- MgV2O2F8, 2D sheet: LDA+U computed largest spacing between adjacent energy levels near the Fermi level 3.933 eV, computed electronic gap between occupied and empty levels 3.933 eV
- TiNb4C4 [I4/m], (001)-oriented surface, 6.7 Å thick layer: hybrid DFT (HSE06) work function 3.4 eV
- Ba6PtAu2Zn [R3]: hybrid DFT (HSE06) density of electronic states g(E) within roughly 0.4 eV on either side of the Fermi level 0.654 states/eV per atom
- Ru6NiAl7 [R-3], silicon substituting for aluminum (Si_Al) (next to 1 Ni and 7 Ru), 1 out of 14: DFT (PBEsol) density of electronic states g(E) within roughly 0.4 eV on either side of the Fermi level 0.638 states/eV per atom
- NaMg2AlSe2S2 [Fmm2]: WC volume 24 Å³/atom
- GaBNP, In substituting for Ga in a sheet, 1 in 8: optPBE-vdW electron affinity χ 4.0 eV
- ZrTiTa2Si8 [Pmm2], hafnium substituting for tantalum (Hf_Ta) (site 2 of 2), 1 out of 8: DFT (r2SCAN) unit cell dimension a 3.577 Å, b lattice parameter 3.600 Å, lattice parameter c 14.16 Å, average distance from the dopant site to its 10 nearest neighbors 2.743 Å, change in cell volume per atom 0.509 %
- LaAu3 [P63/mmc]: DFT (PBEsol) volume 22 Å³/atom
- BaIr2Sn2, thin (010)-oriented layer, thickness: approx. 12 Å, indexing: ordered cell, substitution: Si for outermost Sn: DFT (PBEsol) density of electronic states g(E) within roughly 0.2 eV on either side of the Fermi level 0.449 states/eV per atom
- Zr3TaSe8 [R-3m], 2D sheet, 1-layer: r2SCAN+rVV10 formation energy per atom -1.3 eV atom⁻¹
- Na3NbSe4 [I-43m]: DFT (PBEsol) min. optical phonon freq. at Γ (imag. as negative) 71.76 cm^-1
- FeCr2S4 (iron chromium sulfide) [C2/m], (001)-oriented surface, 10.2 Å thick layer: HSEsol largest single-site spin moment (m_max) 3.335 Bohr magnetons